We ran LDA on the Sr<sub>2</sub>HfSnO<sub>6</sub>(100) surface (I4/m) (t<sub>film</sub> = 5.7 Å) and found that its ionization energy is 5.38 eV. When the KBiSTe(11-20) surface (R3m) (t<sub>film</sub> = 4.3 Å) is calculated with LDA, the ionization energy is 4.53 eV.